Computed values

r2SCAN on HSE06 geometries gives a Cr_Si center in zincblende carborundum (3C polytype, charge 0, spin 1, about Td symmetry, nucleus: Si with 4 C at 1.89 Å, 5.34 Å from the atom with the most spin, mean of 12 alike) (remark: the isotropic part lacks core polarization) a ²⁹Si isotropic hyperfine coupling constant of -0.53 MHz and a b(²⁹Si) (A∥ = a + 2b) of -0.09 MHz.
DD-PBE0 on HSE06 geometries predicts that the (Hf_Si + Ge_Si) complex in β-trisilicon tetranitride (P6_3/m, No. 176) (charge -1, spin 1/2, about C1 symmetry, nucleus: Si with 4 N at 1.68 to 1.78 Å, 2.89 Å from the atom with the most spin, the lower in isotropic coupling's size of 2 such) (remark: this charge is never the stable one; the isotropic part lacks core polarization) has a ²⁹Si isotropic hyperfine coupling constant of 1.64 MHz and a b(²⁹Si) (A∥ = a + 2b) of -6.48 MHz.
r2SCAN on HSE06 geometries gives the (Se_Si + As_Si) complex in elemental silicon (charge 0, spin 1/2, about C3v symmetry, nucleus: Si with 3 Si at 2.33 to 2.34 Å and 1 Se at 2.41 Å, with the most spin, mean of 3 alike) (remark: probably depends on the cell's size; the isotropic part lacks core polarization) a ²⁹Si isotropic hyperfine coupling constant of -34.9 MHz and a b(²⁹Si) (A∥ = a + 2b) of -11.9 MHz.